First-principles data

V3S2 [I4/mmm, #139] | r²SCAN+D3(BJ) | lowest ω_opt(Γ) (< 0 if imaginary) 85.21 1/cm